First-principles data

tetragonal SrTiO3 (space group I4/mcm), W on Ti's site, net spin 0 μB at charge +2 and 1 μB at charge +1 by r2SCAN meta-GGA (remark: one charge would lose its carrier to a band; depends on the cell's size; may include a distortion of the host itself) => mass-weighted structural difference ΔQ = (Σ mi ΔR_i²)^½ between charge states +2 and +1 2.16 amu^½ Å, max. atomic displacement, +2/+1 0.09 Å